DFT results

| formula | symmetry | system | theory | result |
|---|---|---|---|---|
| Cu₂CdGeTe₂S₂ | C2, monoclinic | temperature: 600, bands: hse06, carriers: holes, doping: 19 | strained cells' levels (r²SCAN, without spin-orbit coupling) | hole deformation potential 2.2 eV |
| Zr2WSi2 | P4/mbm | (201) surface | r2SCAN meta-GGA | surface energy per unit area 2.24 J/m2 |
| ordered AgIn₀.₅Ga₀.₅Se₂ | I4̄2m, tetragonal | - | r2SCAN meta-GGA | lattice thermal conductivity along the most conductive direction at 300 K (BTE, r2SCAN) 1.09 W m-1 K-1 |
| As₂Te₂Se | R3̄m, rhombohedral | temperature: 300, mass of: As, mass: 121.8 | Boltzmann equation in r²SCAN+rVV10, with As's mass set to 121.8 | average frequency-normalised phonon broadening at 300 K from Boltzmann transport in r2SCAN with a modified mass for one element 12.67 % |
| Zr₃Cu₄Si₄ | Immm, orthorhombic | - | r2SCAN meta-GGA | magnetic moment per atom 0.00 μ_B/atom |
| Sc₇V₉O₂₄ | P1, triclinic | - | r²SCAN+U, with HSE06's ε∞ | low-frequency dielectric constant 14.2 |
| Ca₂AuIn | Fm3̄m, cubic | - | r2SCAN meta-GGA | atomic volume 25.7 Å³ per atom |
| AgGa₂AsSe₂ | I4̄m2, tetragonal | - | r²SCAN's bands fitted to HSE06's (with spin-orbit coupling) | electronic band gap used (HSE06 hybrid functional, spin-orbit effects included) 0.80 eV |
| Cu2HgSiSeS3 | Cm | - | HSE06 hybrid DFT | theoretical E_g^dir 1.42 eV; theoretical SOC-corrected band gap 1.42 eV |
| CsMo₃Se₃ | P6₃/m, hexagonal | - | r²SCAN+rVV10 | atomic volume 25.4 Å³ per atom |
| AgCd₂GaS₄ | Pmn2₁, orthorhombic | (010) slab | r2SCAN meta-GGA | surface energy per unit area 0.40 J/m2 |
| CdAlBiTe | R3m | temperature: 300, mass of: Al, mass: 112.4 | Boltzmann equation in r²SCAN+rVV10, with Al's mass set to 112.4 | relative coherence contribution to the lattice thermal conductivity at 300 K (BTE, r2SCAN, one element's mass changed) 1.00 %; r2SCAN BTE 4ph share of heat-carrying phonon scattering at T = 300 K with mass substitution on one element 28.0 %; Λ_50 at 300 K (phonon BTE, r2SCAN, mass of one element changed) 114.0 nm; BTE-calculated LTC along the a axis at 300 K using r2SCAN with one element assigned a different mass 6.22 W m-1 K-1; r2SCAN lattice thermal conductivity κ_lat in the b direction at 300 K from the Boltzmann transport equation with one element's mass altered 6.22 W m-1 K-1; κ_ph ∥ c (300 K, phonon BTE, DFT-r2SCAN, modified mass for one element) 5.52 W m-1 K-1 |